First-principles data

Calculations on the AlI3* → AlI2* + I* step on Al/Ni-terminated NiAl(110) carrying 1.2 preadsorbed N,N'-diisopropylacetamidinate (iPr-amd) ligands per nm² (1.64 nm² cell, iPr-amd: N,N'-diisopropylacetamidinate) with rev-vdW-DF2 (remark: this method missed its lab check on clean surfaces' barriers; no saddle was found on the path; the top lies below the separated reactants or products) yield an energy of the proposed path's top relative to the gas-phase reactant of -1.90 eV.

With r2SCAN on r2SCAN+rVV10 geometries, we obtain for intact adsorbed H2O2 on bare monoclinic HfO2(-111) (coverage 0.76 per nm²) (remark: at best metastable, as a reacted form is lower) a shift of the vacuum level by the adsorbate (relative to the adsorbate-free surface) of 0.27 eV.